Calculated properties

Compound & Space group & Functional & Remark & Energy of mixing from Ti3S5Te and Ti3Se5Te in the P31m structure [meV/atom] \\
\hline
S2 Se3 Te1 Ti3 & Cm, No. 8 & PET-OMat-S (machine-learned potential) & doubtful: it includes the strain energy of another functional's geometry & -4.233 \\